Computed values

Calculations on OsInO4 (space group P-421m) with DFT (r2SCAN) yield a maximum magnetic moment on an individual atom of 1.16 μB, a magnetisation μ0M of 0.00 T and an energy by which FM order is favored over the best competing order of -194 meV per magnetic atom.
Calculations on YMgNi4 (space group F-43m) with DFT (PBE) yield a volume of 14.3 Å³/atom.
With DFT (r2SCAN), we obtain for TiV2Ni4Pd3 (space group Cm) a density of 9.15 g/cm^3, an energy relative to competing phases of 123 meV atom⁻¹, a cohesive energy Ec of 4.77 eV per atom and a density of states at the Fermi level of 0.51 per eV per atom.
Calculations on Na4KF5 (space group R-3m) with r2SCAN+U yield a density of 2.82 g/cm^3 and an energy relative to competing phases of 23 meV atom⁻¹.
With DFT (r2SCAN), we obtain for scheelite-type CrSrO4 a net magnetization of 0.00 Bohr magnetons per atom.
Calculations on NbB12 (space group Fm-3m) with DFT (PBE) yield a net magnetization of 0.00 Bohr magnetons per atom.
Calculations on AuAgS (space group Cmme) with DFT (r2SCAN) yield a formation energy from the elements of -0.11 eV per atom.
With the learned potential PET-OMATPES, at its own relaxed structure and not DFT's, we obtain for ULiF4 (space group I41/amd) an equilibrium volume predicted by a machine-learned interatomic potential of 15.15 Å³/atom, a MLFF-predicted E_form after MLFF relaxation of -3.681 eV per atom and a formation energy with respect to competing phases, with relaxations and energies from the same ML interatomic potential of 58 meV atom⁻¹.
Calculations on NaEuC2O6 (space group R-3) with DFT (r2SCAN) yield a volume of 12.4 Å³/atom.
With DFT (PBE), we obtain for W3Mo2Re2C7 (space group C2) a bulk elastic modulus of 386 GPa.
With DFT (PBE), we obtain for Cs3Cl4 (space group P4/mmm) a calculated energy gap of 2.59 eV.
With r2SCAN+U, we obtain for Fe2O5As (space group I41md) a maximum magnetic moment on an individual atom of 3.79 μB, a magnetisation μ0M of 0.00 T and an energy by which FM order is favored over the best competing order of -40 meV per magnetic atom.
Calculations on HgTa2S6 (space group C2/m) with DFT (r2SCAN) yield a formation energy from the elements of -0.85 eV per atom.
With mBJ, we obtain for RhSCl (space group P63mc) a calculated difference between the lowest direct gap and the fundamental band gap in mBJ of 0.32 eV.
With r2SCAN+rVV10, we obtain for VTc2O8 (space group C2/m) a volume of 14.5 Å³/atom.
With DFT (r2SCAN), we obtain for Be3Ru (space group P63/mmc) a density of 5.75 g/cm^3, a cohesive energy Ec of 4.75 eV per atom and a density of states at the Fermi level of 0.27 per eV per atom.